First-principles data

Task: estimate the r2SCAN on HSE06 geometries result for the Hf_Al-O_N complex in 2H-aluminum nitride (charge -1, spin 1/2, about Cs symmetry, nucleus: N with 4 Al at 1.88 to 1.92 Å, 3.53 Å from the atom with the most spin, mean of 2 alike).
Answer: e²Qq/h (¹⁴N) 0.21 MHz and spin density integrated over the atom's Voronoi cell 0.039 electrons